We ran LAK on r²SCAN geometries on an O atom (bonded to 4 In; 3.41 Å from the defect) at an O vacancy holding one H (charge +1; as H on metal; the missing O was bonded to 2 In, 1 Ga and 1 Zn; nearest metals In at 2.0 Å, In at 2.2 Å, Zn at 2.5 Å, Ga at 2.8 Å and Zn at 3.6 Å) in amorphous InGaZnO_x (In/Ga/Zn molar ratio 5/1/3) (remark: such values missed their lab check; a learned potential made the glass; the structure isn't a minimum in HSE06) and found that its C_Q (e²qQ/h) of ¹⁷O is -0.88 MHz. When the gas-phase dissociative ionization e⁻ + SnEtCl → SnCl⁺ + C2H5 + 2 e⁻ is calculated with B2GP-PLYP-D3(BJ)//ωB97X-D3(BJ) (remark: not checked against measurements), the thermodynamic energy threshold E_thr at 0 K is 9.28 eV. We ran PBE0-D3(BJ)//ωB97X-D3(BJ) on the gas-phase ion-pair formation e⁻ + EtNH2 → NHEt⁺ (rearranged) + H⁻ + e⁻ (parent molecule: ethylamine) (remark: not checked against measurements) and found that its thermodynamic energy threshold E_thr at 0 K is 8.85 eV. When the band of the Si-O stretch of OH bonded to In and Si (mixed with the motion of the slab's own bonds; one mode per cell) at the reacting site after the step O-H* + InMe3 → O-InMe2* + CH4 on α-cristobalite SiO2(101) with a single-silanol density of 4.9 nm⁻² (A_cell = 1.6 nm²) is calculated with PBEsol (remark: the product may have lower forms), the average interatomic distance in the bonds that stretch is 1.667 Å.